Relaxed structures from a DFT study of these cases:
- Si on Ga's site with added H near the interface of Si3N4 on the polar faces of Al0.25Ga0.75N
- Si on Ga's site near the interface of Si3N4 on the polar faces of Al0.25Ga0.75N

They can include metastable forms and reference structures, such as a clean host or a free molecule. Learned potentials proposed many of the starting structures, and made any amorphous part.

A periodic cell (Al20Ga54H21N146Si51, charge -1), relaxed in HSE06:
292
Lattice="11.4786 0 0 -0.4415 11.4701 0 -0.3003 -0.2072 23.7841" pbc="T T T"
H 7.276 10.304 0.005
N 10.198 1.2 0.462
N 0.038 6.626 0.525
N 9.171 4.405 0.669
N 6.992 1.975 0.787
N 3.832 2.712 0.825
N 0.751 3.519 0.828
N 6.09 5.022 0.758
N 2.128 8.893 0.822
N 10.564 9.675 0.804
N 4.306 11.073 0.762
N 1.639 0.412 0.94
N 3.103 5.8 0.947
N 8.301 7.366 0.906
N 5.243 8.035 0.901
N 7.467 10.414 0.988
Ga 8.743 2.493 1.233
Al 0.408 1.674 1.34
Ga 10.137 7.849 1.31
Al 9.248 10.964 1.291
Ga 6.538 0.269 1.411
Ga 3.367 0.889 1.422
Ga 5.688 3.185 1.386
Ga 2.58 4.09 1.448
Ga 10.95 4.866 1.381
Ga 7.832 5.566 1.432
Al 4.765 6.262 1.445
Ga 1.79 7.044 1.355
Al 0.844 10.183 1.395
Ga 6.986 8.626 1.53
Ga 3.903 9.325 1.481
N 8.794 2.504 3.238
N 9.228 10.929 3.205
N 0.363 1.746 3.255
N 5.666 3.31 3.345
N 10.966 4.834 3.291
N 1.739 7.102 3.35
N 10.102 7.824 3.268
N 0.87 10.064 3.3
N 6.532 0.194 3.357
N 3.502 0.944 3.368
N 2.581 4.046 3.392
N 7.826 5.533 3.353
N 4.831 6.32 3.364
N 6.949 8.604 3.436
N 3.904 9.312 3.404
Ga 1.695 0.436 3.894
Ga 10.102 1.23 3.921
Ga 7.001 2.001 3.922
Ga 9.205 4.273 3.938
Al 3.047 5.82 3.912
Ga 10.549 9.636 3.88
Ga 3.909 2.744 3.981
Ga 0.808 3.511 3.95
Al 6.09 5.043 3.968
Ga -0.025 6.593 3.966
Ga 8.326 7.328 3.957
Al 5.218 8.07 4.009
Al 2.147 8.842 3.976
Ga 7.458 10.424 3.955
Ga 4.353 11.132 4.029
N 3.007 5.834 5.835
N 10.541 9.628 5.816
N 1.706 0.444 5.864
N 10.106 1.204 5.87
N 6.995 1.938 5.889
N 3.903 2.734 5.918
N 0.783 3.532 5.898
N 9.258 4.278 5.881
N 6.111 5.026 5.851
N -0.02 6.539 5.911
N 8.329 7.34 5.89
N 5.196 8.121 5.887
N 2.172 8.839 5.874
N 7.439 10.44 5.904
N 4.386 11.113 5.977
Al 6.569 0.192 6.54
Ga 0.394 1.724 6.534
Ga 8.771 2.474 6.506
Ga 5.678 3.238 6.534
Ga 2.579 4.039 6.514
Al 10.986 4.784 6.506
Ga 7.88 5.533 6.489
Ga 4.782 6.309 6.516
Al 1.731 7.083 6.481
Ga 10.115 7.848 6.455
Ga 6.98 8.636 6.505
Al 3.896 9.354 6.528
Ga 0.83 10.127 6.485
Ga 9.231 10.889 6.505
Ga 3.467 0.944 6.556
N 6.593 0.18 8.439
N 8.782 2.449 8.436
N 10.989 4.788 8.393
N 7.849 5.532 8.419
N 1.732 7.093 8.366
N 10.133 7.971 8.386
N 6.954 8.623 8.441
N 3.897 9.322 8.415
N 3.43 0.96 8.507
N 0.433 1.691 8.481
N 5.647 3.259 8.485
N 2.626 3.998 8.464
N 4.839 6.309 8.468
N 0.718 10.136 8.458
N 9.345 10.786 8.463
Ga 9.212 4.267 9.039
Ga -0.024 6.592 9.012
Ga 8.311 7.35 9
Al 5.221 8.091 9.042
Si 10.576 9.598 9.013
Al 1.702 0.432 9.142
Ga 10.131 1.191 9.125
Ga 7.005 1.971 9.111
Al 3.902 2.734 9.1
Ga 0.853 3.507 9.117
Al 6.116 5.018 9.052
Ga 3.029 5.809 9.094
Ga 4.346 11.115 9.087
Ga 2.123 8.852 9.156
Ga 7.497 10.381 9.158
N 10.619 9.503 10.697
N 6.126 4.99 10.938
N -0.004 6.587 10.921
N 8.327 7.343 10.893
N 5.213 8.098 10.921
N 1.703 0.469 11.022
N 10.115 1.314 11.019
N 3.908 2.758 10.99
N 9.197 4.282 10.958
N 2.972 5.854 11.032
N 4.314 11.046 11.017
N 7.055 1.972 11.069
N 0.844 3.505 11.085
N 2.141 8.847 11.1
N 7.544 10.416 11.092
Ga 10.978 4.833 11.521
Ga 10.101 7.86 11.507
Ga 6.551 0.138 11.637
Al 0.384 1.711 11.637
Al 8.816 2.529 11.61
Ga 5.674 3.213 11.623
Ga 7.862 5.597 11.578
Ga 4.793 6.281 11.554
Ga 7.013 8.625 11.564
Al 3.9 9.274 11.613
Ga 3.479 0.941 11.684
Al 1.664 7.099 11.67
Ga 2.608 4.059 11.769
Ga 0.694 10.21 11.92
Ga 9.562 10.946 11.917
H 0.375 1.718 13.216
H 3.68 1.128 13.274
N 8.918 2.946 13.422
N 10.795 5.2 13.445
N 9.991 7.819 13.422
N 6.971 8.269 13.443
N 6.078 0.073 13.459
N 8.081 5.779 13.489
N 5.005 6.107 13.453
N 1.391 7.16 13.546
N 4.057 8.684 13.566
N 5.537 3.162 13.711
N 2.932 4.287 13.655
H 6.508 3.397 13.94
H -0.021 4.545 13.883
Si 9.147 4.571 13.929
N 1.614 9.833 13.886
N 8.931 0.111 14.025
Si 8.399 7.43 13.976
Si 5.485 7.617 14.037
H 4.257 9.619 13.953
Si -0.222 6.855 14.084
Si 4.533 4.661 14.205
H 0.433 2.689 14.3
Si 2.378 8.354 14.331
H 9.259 11.037 14.441
Si 5.546 1.39 14.468
Si 6.903 11.275 14.576
Si 8.777 1.767 14.663
N 0.541 3.413 15.028
Si 2.161 3.917 15.123
Si 0.877 10.612 15.126
N 7.155 1.483 15.233
N 1.485 0.821 15.4
N 9.205 4.351 15.602
N 10.659 10.655 15.578
N 3.353 2.745 15.708
N 8.465 7.895 15.691
N 4.607 0.472 15.792
N 10.07 1.879 15.844
N 5.683 7.657 15.756
N 6.524 10.193 15.811
N 4.683 4.837 15.944
N -0.398 6.816 15.851
Si 10.612 3.488 16.04
N 2.801 8.038 16.031
Si -0.132 0.82 16.153
Si 2.986 1.187 16.154
H 9.043 5.149 16.199
N 1.936 5.268 16.256
Si 7.022 8.611 16.276
Si 9.797 7.613 16.736
Si 4.513 3.349 16.843
Si 4.369 7.935 16.755
N 1.285 10.054 16.788
Si 5.22 10.873 16.791
H 6.369 2.052 16.91
Si 0.48 5.777 16.994
Si 3.43 5.406 17.053
Si -0.361 10.219 17.182
N 4.228 9.572 17.41
N 11.058 4.248 17.48
Si 2.498 9.162 17.453
N 5.663 2.365 17.59
H 6.797 6.063 17.694
N 2.563 1.377 17.802
N 10.298 8.926 17.805
N -0.152 0.331 17.892
N 9.388 6.458 17.933
N 6.829 0.129 18.04
N 4.056 6.703 17.959
N 7.08 8.775 18.001
N 3.481 4.02 18.065
H 1.977 0.654 18.189
N 0.595 6.762 18.439
H 8.764 2.16 18.49
Si 7.923 6.01 18.64
Si 7.356 10.369 18.725
Si 2.654 2.75 18.799
Si 10.056 3.909 18.91
Si 5.901 1.291 19.005
N 9.637 2.228 19.004
N 8.346 4.448 19.195
Si 10.556 6.533 19.215
N 2.101 8.847 19.199
Si 10.349 0.698 19.286
N 8.96 10.683 19.368
Si 10.096 9.309 19.495
Si 6.49 8.133 19.559
Si 4.262 6.288 19.67
N 4.968 -0.048 19.814
N 1.276 3.043 19.827
Si 1.592 7.273 19.788
N 10.918 5.003 19.939
N 3.78 2.318 20.002
N 5.413 4.918 20.036
N 2.551 5.869 20.13
N 7.487 6.871 20.097
N 4.886 7.933 20.124
N 6.381 2.498 20.223
N 9.888 7.783 20.174
N 6.625 9.76 20.165
Si 7.093 4.068 20.285
N 2.128 0.323 20.367
Si 1.709 10.067 20.427
Si 1.112 4.671 20.464
N -0.037 9.894 20.455
Si 4.882 3.378 20.611
Si 4.775 9.75 20.645
Si 3.759 0.748 20.651
Si 1.12 1.608 20.903
N 10.981 0.941 21.006
H -0.39 10.712 20.964
Si 8.679 7.38 21.313
N 0.687 7.369 21.406
H 0.142 8.23 21.355
N 3.134 9.892 21.522
Si 7.254 10.097 21.758
N 8.367 0.281 22.02
N 7.342 4.327 22.028
N 0.764 4.833 22.18
N 9.532 6.035 22.214
N 8.188 8.747 22.173
N 5.527 10.156 22.25
H 7.563 0.826 22.347
N 4.061 0.944 22.33
N 4.504 3.649 22.27
Si 9.806 1.259 22.369
N 1.662 2.302 22.392
N 10.102 3.039 22.379
H 5.462 6.144 22.397
Si -0.179 6.241 22.483
Si 8.951 4.408 22.68
Si 5.76 4.751 22.786
Si 4.046 10.832 22.795
Si 3.416 2.416 22.887
Si 0.363 3.352 22.888
H 1.903 8.67 23.587
H 10.213 9.448 23.566
H 7.943 7.319 23.68
H 4.973 7.876 23.666

A periodic cell (Al20Ga54H21N146Si51, charge -1), relaxed in HSE06:
292
Lattice="11.4786 0 0 -0.4415 11.4701 0 -0.3003 -0.2072 23.7841" pbc="T T T"
H 7.248 10.323 0.006
N 10.195 1.196 0.464
N 0.037 6.62 0.525
N 9.17 4.398 0.669
N 6.987 1.972 0.794
N 3.828 2.706 0.829
N 0.749 3.512 0.828
N 6.084 5.017 0.759
N 2.122 8.891 0.823
N 10.558 9.673 0.805
N 4.302 11.069 0.767
N 1.634 0.409 0.938
N 3.099 5.793 0.946
N 8.294 7.362 0.902
N 5.233 8.031 0.9
N 7.458 10.415 0.987
Ga 8.739 2.489 1.239
Al 0.403 1.668 1.347
Ga 10.132 7.846 1.308
Al 9.241 10.962 1.293
Ga 6.531 0.269 1.423
Ga 3.358 0.885 1.431
Ga 5.683 3.182 1.395
Ga 10.948 4.858 1.382
Ga 7.828 5.56 1.429
Al 4.759 6.258 1.448
Ga 1.789 7.041 1.356
Al 0.837 10.181 1.399
Ga 2.576 4.085 1.454
Ga 6.976 8.625 1.522
Ga 3.895 9.322 1.488
N 8.787 2.502 3.245
N 9.217 10.93 3.205
N 0.355 1.742 3.262
N 10.959 4.825 3.29
N 7.818 5.526 3.348
N 1.737 7.103 3.347
N 10.095 7.822 3.263
N 0.862 10.065 3.301
N 6.521 0.196 3.367
N 3.489 0.943 3.377
N 5.656 3.308 3.353
N 2.571 4.044 3.399
N 4.822 6.319 3.366
N 6.935 8.607 3.427
N 3.892 9.313 3.411
Ga 1.682 0.432 3.913
Ga 10.095 1.227 3.932
Ga 6.994 2.002 3.93
Ga 9.198 4.273 3.944
Al 3.038 5.819 3.917
Ga 8.31 7.326 3.94
Ga 10.541 9.637 3.881
Ga 3.898 2.742 3.99
Ga 0.799 3.506 3.961
Al 6.082 5.043 3.971
Ga -0.028 6.587 3.955
Al 5.208 8.071 4.011
Al 2.133 8.844 3.985
Ga 7.449 10.423 3.958
Ga 4.341 11.133 4.038
N 2.996 5.834 5.84
N 10.527 9.63 5.811
N 1.687 0.44 5.884
N 10.097 1.204 5.882
N 6.987 1.944 5.898
N 3.889 2.734 5.93
N 0.772 3.526 5.912
N 9.249 4.283 5.89
N 6.1 5.029 5.854
N -0.019 6.529 5.89
N 8.303 7.338 5.862
N 5.181 8.124 5.889
N 2.153 8.843 5.884
N 7.425 10.441 5.907
N 4.37 11.117 5.986
Ga 10.099 7.833 6.408
Al 6.555 0.196 6.539
Ga 8.765 2.477 6.515
Ga 5.666 3.245 6.537
Ga 2.565 4.042 6.523
Al 10.981 4.791 6.514
Ga 7.87 5.545 6.491
Ga 4.77 6.313 6.518
Al 1.716 7.085 6.484
Ga 6.97 8.633 6.501
Al 3.878 9.356 6.532
Ga 0.8 10.122 6.528
Ga 9.223 10.882 6.521
Ga 3.445 0.945 6.57
Ga 0.382 1.721 6.559
N 10.101 7.913 8.3
N 6.569 0.193 8.442
N 10.989 4.799 8.405
N 7.837 5.548 8.422
N 1.719 7.1 8.371
N 6.941 8.623 8.44
N 3.884 9.328 8.422
N 3.404 0.97 8.527
N 0.416 1.691 8.521
N 8.777 2.459 8.451
N 5.634 3.274 8.489
N 2.61 4.006 8.476
N 4.824 6.316 8.472
N 0.684 10.128 8.51
N 9.315 10.783 8.48
Ga 9.206 4.292 9.029
Ga -0.054 6.626 9.024
Ga 8.329 7.367 9.015
Al 5.212 8.096 9.037
Ga 10.11 1.172 9.127
Ga 6.991 1.987 9.1
Al 3.89 2.749 9.103
Ga 0.836 3.519 9.133
Al 6.111 5.036 9.053
Ga 3.012 5.821 9.097
Ga 2.099 8.862 9.148
Si 10.502 9.491 9.131
Ga 7.476 10.383 9.121
Ga 4.322 11.124 9.077
Al 1.679 0.417 9.183
N 9.199 4.337 10.947
N 6.143 5.03 10.938
N -0.02 6.702 10.936
N 8.376 7.43 10.913
N 5.217 8.112 10.92
N 10.071 1.338 11.046
N 3.914 2.799 10.996
N 2.964 5.877 11.04
N 4.29 11.066 11.013
N 1.721 0.498 11.088
N 7.043 2.002 11.063
N 0.817 3.535 11.112
N 2.162 8.866 11.108
N 7.478 10.446 11.075
Ga 10.966 4.931 11.515
Ga 10.167 8.199 11.544
Ga 6.494 0.181 11.607
Al 0.362 1.734 11.641
Al 8.794 2.604 11.58
Ga 5.682 3.26 11.624
Ga 7.892 5.67 11.575
Ga 4.791 6.293 11.556
Ga 7.011 8.62 11.57
Al 3.925 9.284 11.615
Ga 3.498 0.998 11.689
Al 1.655 7.121 11.681
Ga 2.596 4.087 11.775
Ga 9.178 11.098 11.891
Ga 0.948 10.21 12.023
N 10.606 9.991 12.117
H 0.268 1.599 13.222
H 3.765 1.165 13.284
N 6.094 0.047 13.438
N 8.929 2.945 13.395
N 10.809 5.174 13.449
N 8.046 5.741 13.499
N 5.003 6.105 13.456
N 9.972 7.715 13.47
N 6.985 8.261 13.451
N 1.392 7.183 13.56
N 4.079 8.676 13.567
N 5.563 3.159 13.723
N 2.942 4.28 13.661
N 8.976 0.071 13.886
H 6.532 3.41 13.946
H -0.015 4.495 13.851
Si 9.152 4.566 13.921
N 1.716 9.875 13.91
Si 8.405 7.386 13.992
Si 5.499 7.608 14.041
H 4.275 9.609 13.959
Si -0.225 6.831 14.099
Si 4.545 4.656 14.21
H 0.452 2.651 14.315
Si 2.408 8.347 14.341
Si 5.569 1.372 14.449
H 9.296 11.012 14.356
Si 6.931 11.239 14.53
Si 8.807 1.757 14.609
N 0.559 3.381 15.032
Si 2.174 3.905 15.129
Si 0.911 10.602 15.142
N 7.211 1.434 15.19
N 1.512 0.81 15.399
N 9.212 4.324 15.594
N 10.682 10.643 15.56
N 3.372 2.74 15.709
N 8.462 7.853 15.713
N 4.643 0.471 15.783
N 10.086 1.849 15.8
N 5.692 7.653 15.759
N 6.572 10.187 15.799
N 4.696 4.835 15.948
N -0.382 6.784 15.871
Si 10.619 3.465 16.032
N 2.815 8.028 16.038
Si -0.112 0.805 16.142
Si 3.014 1.181 16.151
H 9.044 5.117 16.196
N 1.946 5.249 16.265
Si 7.037 8.594 16.282
Si 9.807 7.583 16.738
Si 4.531 3.345 16.843
Si 4.383 7.927 16.76
N 1.292 10.034 16.793
Si 5.254 10.868 16.782
H 6.395 2.046 16.916
Si 0.489 5.754 17.005
Si 3.441 5.398 17.058
Si -0.361 10.202 17.172
N 4.246 9.572 17.398
N 11.063 4.218 17.478
Si 2.514 9.153 17.458
N 5.684 2.36 17.586
H 6.808 6.053 17.696
N 2.587 1.362 17.799
N 10.301 8.911 17.799
N -0.15 0.319 17.878
N 9.401 6.437 17.944
N 6.843 0.123 18.039
N 4.067 6.696 17.964
N 7.08 8.77 18.005
N 3.498 4.009 18.067
H 2.008 0.635 18.187
N 0.606 6.743 18.449
H 8.754 2.144 18.507
Si 7.932 5.997 18.646
Si 7.365 10.36 18.73
Si 2.67 2.736 18.798
Si 10.06 3.893 18.908
Si 5.908 1.282 19.007
N 9.64 2.211 18.997
N 8.351 4.434 19.2
Si 10.567 6.515 19.225
N 2.117 8.836 19.2
Si 10.357 0.685 19.281
N 8.971 10.67 19.364
Si 10.106 9.294 19.49
Si 6.498 8.126 19.564
Si 4.273 6.278 19.677
N 4.979 -0.06 19.815
N 1.293 3.03 19.825
Si 1.603 7.26 19.793
N 10.926 4.982 19.939
N 3.799 2.301 19.995
N 5.422 4.906 20.038
N 2.563 5.857 20.135
N 7.495 6.862 20.099
N 4.895 7.925 20.129
N 6.391 2.486 20.227
N 9.898 7.772 20.177
N 6.635 9.753 20.17
Si 7.099 4.057 20.29
N 2.137 0.314 20.364
N -0.027 9.885 20.445
Si 1.718 10.057 20.427
Si 1.121 4.657 20.465
Si 4.891 3.366 20.614
Si 3.769 0.735 20.653
Si 4.784 9.741 20.651
Si 1.127 1.597 20.902
N 10.988 0.932 21.002
H -0.382 10.701 20.955
Si 8.688 7.371 21.315
N 0.696 7.359 21.408
H 0.15 8.218 21.354
N 3.142 9.885 21.523
Si 7.263 10.088 21.764
N 8.373 0.272 22.018
N 7.344 4.319 22.031
N 0.77 4.822 22.181
N 9.538 6.024 22.212
N 8.197 8.737 22.175
H 7.568 0.819 22.339
N 4.066 0.937 22.332
N 4.505 3.639 22.271
N 5.533 10.149 22.255
Si 9.811 1.251 22.371
N 1.666 2.293 22.391
N 10.106 3.03 22.378
H 5.463 6.135 22.395
Si -0.173 6.231 22.486
Si 8.954 4.399 22.681
Si 5.759 4.743 22.789
Si 4.051 10.825 22.802
Si 3.418 2.407 22.892
Si 0.366 3.342 22.89
H 1.898 8.671 23.588
H 10.207 9.447 23.567
H 7.937 7.316 23.677
H 4.955 7.871 23.665

A periodic cell (Al20Ga54H21N146Si51, net moment 1 μB), relaxed in HSE06:
292
Lattice="11.4786 0 0 -0.4415 11.4701 0 -0.3003 -0.2072 23.7841" pbc="T T T"
H 7.303 10.297 0.016
N 10.201 1.202 0.47
N 0.04 6.631 0.532
N 9.174 4.408 0.676
N 6.996 1.977 0.802
N 3.834 2.714 0.83
N 0.752 3.523 0.835
N 6.092 5.024 0.764
N 2.13 8.896 0.837
N 10.568 9.678 0.82
N 4.307 11.075 0.767
N 8.306 7.369 0.917
N 5.25 8.038 0.915
N 1.641 0.415 0.958
N 3.104 5.803 0.968
N 7.475 10.415 1.002
Ga 8.749 2.495 1.238
Al 0.409 1.678 1.349
Ga 10.142 7.853 1.321
Al 9.255 10.968 1.305
Ga 6.543 0.268 1.414
Ga 3.37 0.892 1.429
Ga 5.69 3.188 1.391
Ga 10.952 4.871 1.389
Ga 7.835 5.569 1.44
Ga 1.79 7.047 1.365
Al 0.846 10.186 1.411
Ga 2.581 4.09 1.454
Al 4.769 6.264 1.452
Ga 6.992 8.627 1.544
Ga 3.907 9.327 1.488
N 9.235 10.931 3.224
N 0.365 1.748 3.27
N 8.802 2.505 3.25
N 10.97 4.839 3.304
N 10.108 7.829 3.284
N 0.873 10.067 3.32
N 6.538 0.194 3.366
N 3.505 0.946 3.379
N 5.67 3.313 3.353
N 2.583 4.045 3.402
N 7.834 5.538 3.365
N 4.837 6.321 3.374
N 1.74 7.105 3.367
N 3.907 9.313 3.416
N 6.958 8.606 3.455
Ga 1.698 0.439 3.902
Ga 10.106 1.231 3.936
Ga 7.006 2.003 3.921
Ga 9.21 4.275 3.945
Al 3.051 5.819 3.91
Ga 10.554 9.637 3.898
Ga 3.913 2.745 3.985
Ga 0.811 3.513 3.958
Al 6.097 5.045 3.972
Ga -0.025 6.598 3.981
Ga 8.338 7.33 3.972
Al 5.224 8.07 4.011
Al 2.15 8.844 3.986
Ga 7.466 10.428 3.965
Ga 4.357 11.135 4.03
N 3.012 5.83 5.84
N 10.548 9.631 5.844
N 1.708 0.444 5.884
N 10.111 1.201 5.895
N 7.001 1.942 5.894
N 3.907 2.734 5.928
N 0.785 3.532 5.913
N 9.264 4.279 5.895
N 6.12 5.028 5.859
N -0.022 6.546 5.937
N 8.349 7.345 5.914
N 5.204 8.119 5.892
N 2.175 8.841 5.893
N 7.45 10.442 5.925
N 4.389 11.116 5.983
Al 6.57 0.198 6.533
Ga 0.399 1.726 6.546
Ga 8.774 2.476 6.51
Ga 5.683 3.24 6.533
Ga 2.582 4.037 6.515
Al 10.991 4.785 6.516
Ga 7.888 5.536 6.494
Ga 4.787 6.306 6.511
Al 1.737 7.078 6.48
Ga 10.128 7.863 6.497
Ga 6.987 8.633 6.5
Al 3.907 9.355 6.52
Ga 0.834 10.129 6.503
Ga 9.242 10.887 6.529
Ga 3.47 0.946 6.558
N 6.586 0.188 8.436
N 8.784 2.452 8.447
N 10.996 4.788 8.409
N 7.859 5.54 8.429
N 1.742 7.078 8.368
N 6.961 8.616 8.441
N 3.915 9.319 8.41
N 3.428 0.958 8.52
N 0.434 1.686 8.508
N 5.649 3.26 8.489
N 2.625 3.989 8.472
N 4.844 6.302 8.467
N 10.156 8.003 8.46
N 0.731 10.133 8.503
N 9.355 10.781 8.516
Ga 9.216 4.273 9.04
Ga -0.012 6.588 9.024
Ga 8.322 7.354 9.009
Al 5.231 8.078 9.029
Ga 10.126 1.199 9.127
Ga 7.003 1.976 9.108
Al 3.907 2.732 9.101
Ga 0.856 3.504 9.13
Al 6.124 5.017 9.051
Ga 3.041 5.793 9.088
Ga 2.156 8.828 9.114
Si 10.601 9.626 9.097
Ga 7.471 10.379 9.119
Ga 4.344 11.115 9.079
Al 1.708 0.432 9.157
N 10.67 9.587 10.84
N 6.136 4.988 10.94
N 0.003 6.59 10.933
N 8.35 7.36 10.903
N 5.229 8.078 10.91
N 10.084 1.287 11.038
N 3.907 2.744 10.994
N 9.201 4.285 10.959
N 2.981 5.825 11.028
N 4.294 11.037 11.013
N 1.688 0.424 11.062
N 7.048 1.972 11.069
N 0.834 3.475 11.111
N 2.202 8.787 11.064
N 7.473 10.412 11.056
Ga 10.978 4.829 11.532
Ga 10.117 7.865 11.541
Ga 6.505 0.157 11.631
Al 8.799 2.545 11.612
Ga 5.672 3.216 11.63
Ga 7.87 5.604 11.581
Ga 4.797 6.266 11.554
Ga 7.006 8.603 11.562
Al 3.944 9.256 11.601
Ga 3.478 0.943 11.701
Al 0.358 1.685 11.65
Al 1.682 7.051 11.67
Ga 2.61 4.039 11.778
Ga 0.923 10.091 11.814
Ga 9.269 10.955 11.819
H 0.292 1.578 13.23
H 3.651 1.117 13.282
N 8.912 2.959 13.417
N 10.793 5.204 13.45
N 9.996 7.832 13.441
N 6.967 8.278 13.44
N 6.069 0.079 13.456
N 8.082 5.791 13.489
N 4.999 6.114 13.452
N 1.389 7.158 13.534
N 4.048 8.701 13.549
N 5.537 3.165 13.714
N 2.931 4.289 13.655
N 1.535 9.833 13.797
H 6.508 3.403 13.942
H -0.026 4.545 13.891
Si 9.143 4.581 13.935
H 4.256 9.634 13.94
N 8.929 0.113 13.975
Si 8.397 7.439 13.985
Si 5.481 7.623 14.037
Si -0.223 6.853 14.093
Si 4.531 4.667 14.21
H 0.43 2.669 14.31
Si 2.367 8.361 14.303
H 9.254 11.046 14.411
Si 5.551 1.397 14.479
Si 8.778 1.774 14.65
Si 6.901 11.274 14.566
N 0.538 3.407 15.017
Si 2.159 3.917 15.123
Si 0.861 10.621 15.091
N 7.166 1.479 15.225
N 1.493 0.822 15.383
N 10.648 10.669 15.544
N 9.2 4.351 15.604
N 3.353 2.749 15.705
N 8.459 7.896 15.693
N 4.609 0.477 15.787
N 10.071 1.879 15.827
N 5.676 7.668 15.75
N 6.529 10.199 15.805
N 4.679 4.844 15.944
N -0.401 6.814 15.851
Si 10.609 3.488 16.039
N 2.795 8.062 15.995
Si -0.13 0.826 16.145
Si 2.987 1.191 16.152
H 9.036 5.142 16.21
N 1.93 5.272 16.246
Si 7.018 8.616 16.28
Si 9.792 7.609 16.738
Si 4.357 7.945 16.742
N 1.27 10.037 16.734
Si 4.51 3.355 16.845
Si 5.223 10.879 16.793
H 6.374 2.064 16.919
Si 0.476 5.777 16.997
Si 3.421 5.409 17.051
Si -0.374 10.216 17.152
Si 2.487 9.173 17.438
N 4.217 9.581 17.394
N 11.06 4.247 17.476
N 5.659 2.37 17.59
H 6.795 6.065 17.695
N 2.553 1.382 17.795
N 10.292 8.93 17.791
N -0.153 0.326 17.872
N 9.386 6.455 17.932
N 4.035 6.717 17.947
N 6.823 0.134 18.038
N 7.073 8.782 18.001
N 3.472 4.024 18.06
H 1.968 0.66 18.187
N 0.59 6.767 18.434
H 8.758 2.161 18.498
Si 7.919 6.011 18.644
Si 7.352 10.376 18.727
Si 2.652 2.752 18.801
Si 10.056 3.911 18.911
Si 5.894 1.296 19.009
N 9.643 2.228 18.991
N 8.346 4.449 19.197
Si 10.554 6.535 19.217
N 2.088 8.861 19.181
Si 10.352 0.699 19.279
N 8.96 10.688 19.357
Si 10.095 9.314 19.487
Si 6.489 8.138 19.561
Si 4.257 6.295 19.665
N 4.966 -0.046 19.812
N 1.279 3.048 19.831
Si 1.587 7.282 19.782
N 10.919 5.005 19.937
N 3.789 2.317 19.991
N 5.409 4.923 20.029
N 2.547 5.878 20.125
N 7.485 6.875 20.098
N 4.882 7.939 20.114
N 6.382 2.502 20.225
N 9.883 7.79 20.168
N 6.626 9.765 20.166
Si 7.093 4.071 20.289
N 2.126 0.332 20.363
N -0.04 9.901 20.445
Si 1.705 10.076 20.422
Si 1.112 4.677 20.467
Si 4.881 3.384 20.611
Si 4.772 9.754 20.645
Si 3.757 0.749 20.652
Si 1.118 1.613 20.907
N 10.979 0.946 21.002
H -0.397 10.713 20.962
Si 8.679 7.386 21.315
H 0.136 8.234 21.35
N 0.683 7.376 21.401
N 3.13 9.897 21.516
Si 7.251 10.101 21.762
N 8.366 0.284 22.023
N 7.341 4.333 22.031
N 0.765 4.838 22.183
N 9.533 6.041 22.216
N 8.187 8.751 22.177
H 7.561 0.833 22.342
N 4.059 0.947 22.332
N 4.503 3.652 22.271
N 5.522 10.157 22.25
Si 9.805 1.261 22.371
N 1.661 2.305 22.397
N 10.103 3.042 22.384
H 5.459 6.147 22.401
Si -0.178 6.247 22.486
Si 8.952 4.413 22.684
Si 5.759 4.755 22.791
Si 4.044 10.833 22.797
Si 3.416 2.419 22.891
Si 0.363 3.357 22.894
H 1.9 8.675 23.601
H 10.221 9.453 23.582
H 7.948 7.323 23.692
H 4.983 7.881 23.68
